Simulation summary

* BaCaMgTeO6 (F-43m): DFT-PBEsol density 5.601 g/cm³, mean distance to the nearest neighbour 2.117 Å, lattice constant a 7.960 Å, mean distance from the Ca site to its 12 nearest neighbours 2.815 Å
* Pt2PdNiGe4 (Pm): PET-OMat-S (machine-learned potential) volume 16.1 Å³/atom
* GaVS2Se2 (P-4m2), -1.5% biaxial strain in the (001) plane: DFT (LDA) density of states within about 0.2 eV of the Fermi level 0.480 states/eV per atom, spin polarisation near the Fermi level 61.70 %, largest spin moment on one atom 1.240 μB
* Co2Pd (P-3m1), ε_biax = +1.5% in the (0001) plane: DFT (LDA) density of states within about 0.2 eV of the Fermi level 0.915 states/eV per atom, mean Fermi velocity 3.598 10⁵ m/s, spin polarisation near the Fermi level -58.78 %, largest spin moment on one atom 1.694 μB, energy relative to the unstrained cell 7.735 meV/atom, mean in-plane stress, positive in tension 6.724 GPa